crystal & space group & theory & result \\
\hline
scandium aluminum nitride (Sc$_6$Al$_2$N) & No. 225 & r2SCAN meta-GGA & average second-order on-site IFC of Sc atoms 113 N/m; average second-order on-site IFC of Al atoms 80 N/m; average second-order on-site IFC of N atoms 159 N/m \\
ordered Mg$_{0.2}$Cd$_{0.8}$Te & No. 119 & r2SCAN+rVV10 & average second-order on-site IFC of Mg atoms 80 N/m; average second-order on-site IFC of Cd atoms 77 N/m; average second-order on-site IFC of Te atoms 102 N/m \\